Q: What does r²SCAN give for the Si_Mg defect in MgVO3 (Cmcm) (1 of 6 replaced)?
A: The net spin moment of the cell is 7.999 μB and the largest spin moment on one atom is 1.792 μB.

Q: What does r²SCAN give for the Mn_Mo defect in wolframite-type MgMoO4 (1 of 4 replaced)?
A: The net spin moment of the cell is 1 μB and the largest spin moment on one atom is 1.501 μB.

Q: What does mBEEF give for the Zn_In defect in In2BP3 (I-4m2) (1 of 10 replaced) (remark: doubtful: the moment doesn't fit the electron count, so bands are partly filled on this k-mesh)?
A: The net spin moment of the cell is 0.848 μB and the largest spin moment on one atom is 0.047 μB.

Task: estimate the r²SCAN result for the Nb_In defect in wurtzite InAs (1 of 18 replaced) (remark: doubtful: the moment doesn't fit the electron count, so bands are partly filled on this k-mesh).
Answer: net spin moment of the cell 1.75 μB and largest spin moment on one atom 1.160 μB

Task: estimate the PBEsol+U result for the Zn_Ga defect in BiGaO3 (P21/c) (1 of 8 replaced).
Answer: net spin moment of the cell 1 μB and largest spin moment on one atom 0.169 μB

Task: estimate the PBEsol result for S substituting for Cl in RbNbCl6 (R-3m) (1 in 24).
Answer: net spin moment of the cell 1 μB and largest spin moment on one atom 0.506 μB

Task: estimate the LDA result for a neutral Ga-on-P antisite (next to 4 Ga) in InGa2P3 (Pmn21) (24-atom cell) (remark: doubtful: the moment doesn't fit the electron count, so bands are partly filled on this k-mesh).
Answer: net spin moment of the cell 0.777 μB and largest spin moment on one atom 0.210 μB

Task: estimate the rVV10 result for the Hf_Bi defect in ScBiSb2Te6 (R3m) (1 of 4 replaced) (remark: doubtful: the moment doesn't fit the electron count, so bands are partly filled on this k-mesh).
Answer: net spin moment of the cell 0.781 μB and largest spin moment on one atom 0.214 μB

Q: What does PBEsol give for the Y_Sm defect in SmSeO3Cl (Pnma) (1 of 4 replaced)?
A: The net spin moment of the cell is 15 μB and the largest spin moment on one atom is 4.922 μB.

Task: estimate the PBEsol result for the Ga_P^0 defect (site 1 of 4) in GaAl5P4As2 (P3m1) (supercell size: 36 atoms) (remark: doubtful: the moment doesn't fit the electron count, so bands are partly filled on this k-mesh).
Answer: net spin moment of the cell 1.75 μB and largest spin moment on one atom 0.278 μB

Task: estimate the AM05 result for the Zn_Sn^0 defect in ZnSnSi2O7 (C2/c) (supercell size: 44 atoms).
Answer: net spin moment of the cell 1.998 μB and largest spin moment on one atom 0.232 μB

Task: estimate the r²SCAN+rVV10 result for the V_Fr^0 defect in FrNiBr3 (P63/mmc) (supercell size: 30 atoms).
Answer: net spin moment of the cell 11 μB and largest spin moment on one atom 1.472 μB

Q: What does SCAN give for Cs4In2SeCl9 (Cm) (far pair)?
A: The net spin moment of the cell is 2 μB and the largest spin moment on one atom is 0.542 μB.

Q: What does r²SCAN+D3(BJ) give for the Tl_Cd defect (next to 4 Se) in ordered Mg0.5Cd0.5Se0.75Te0.25 (Cm) (1 of 8 replaced)?
A: The net spin moment of the cell is 1 μB and the largest spin moment on one atom is 0.191 μB.

Task: estimate the PBEsol+D3(BJ) result for the V_Mg^0 defect (next to 1 S and 3 Te) in ordered Mg0.5Zn0.5S0.75Te0.25 (P3m1) (supercell size: 32 atoms) (remark: doubtful).
Answer: net spin moment of the cell 0.220 μB and largest spin moment on one atom 0.053 μB

Task: estimate the r²SCAN result for the N_O defect (site 4 of 4) in ScTaO4 (P21) (6.25% N substitution).
Answer: net spin moment of the cell 0.999 μB and largest spin moment on one atom 0.520 μB